First-principles data

diamond cubic silicon (space group Fd3̄m, #227), defect pair of a substitutional B impurity and a substitutional Ga impurity, charge -1, spin 1/2, about C3v symmetry, nucleus: Si with 4 Si at 2.36 Å, 6.47 Å from the atom with the most spin, mean of 3 alike by PBEsol on HSE06 geometries (remark: probably depends on the cell's size) => site spin magnetisation (Voronoi-cell integration) 0.010 electrons
4H-silicon carbide, W-on-Si substitution, 4H polytype, charge -1, spin 3/2, on the hexagonal site of Si, about C3v symmetry, nucleus: Si with 4 C at 1.85 to 1.90 Å, 3.13 Å from the atom with the most spin, mean of 3 alike by r2SCAN on HSE06 geometries => site spin magnetisation (Voronoi-cell integration) 0.035 electrons
β-silicon nitride, Mn-on-Si substitution, charge 0, spin 3/2, about Cs symmetry, nucleus: Mn with 4 N at 1.80 to 1.85 Å, part of the defect and with the most spin by PBEsol on HSE06 geometries => site spin magnetisation (Voronoi-cell integration) 2.493 electrons
monoclinic hafnium dioxide (space group P2₁/c, #14), defect pair of an O interstitial and an O interstitial, charge +1, spin 1/2, about C1 symmetry, nucleus: Hf with 8 O at 2.08 to 2.26 Å, 2.21 Å from the atom with the most spin by r2SCAN on HSE06 geometries => site spin magnetisation (Voronoi-cell integration) -0.010 electrons
alpha-quartz silicon dioxide, defect pair of a C-on-O substitution and a C-on-Si substitution, charge +1, spin 1/2, about C1 symmetry, nucleus: Si with 4 O at 1.59 to 1.70 Å, 4.01 Å from the atom with the most spin by DD-PBE0 on HSE06 geometries => site spin magnetisation (Voronoi-cell integration) 0.003 electrons